Pt3TeS2Se3 in P3m1, No. 156, neutral Pt_Se defect (site 2 of 3), 36-atom cell
functional: optB88-vdW
density of states within about 0.4 eV of the Fermi level: 0.242 states/eV per atom